Simulation summary

Compound & System & Theory & Remark & Relative contribution of O orbitals to the VB edge & Relative contribution of Ti orbitals to the VB edge & CBM Ti fraction & CBM O fraction \\
\hline
anatase TiO2 with 2 La for Ti and 1 W for Ti in 16 formula units & lowest arrangement found, stress-free, space group P1 & r2SCAN+rVV10 & not checked against measurements & 0.94 & 0.05 & 0.91 & 0.05 \\